Calculated properties

Q: What does HSE give for the (Zr_La + H_i) complex in A-La2O3 (charge +1, spin 1/2, about C1 symmetry, nucleus: La with 7 O at 2.33 to 2.94 Å and 1 H at 2.71 Å, 2.71 Å from the atom with the most spin) (remark: hardly checked against measurements for such a metal; this charge is never the stable one; the isotropic part lacks core polarization)?
A: The isotropic HFCC for lanthanum-139 is 43.6 MHz and the lanthanum-139 axial hyperfine parameter b (with A∥ = a + 2b) is 6.96 MHz.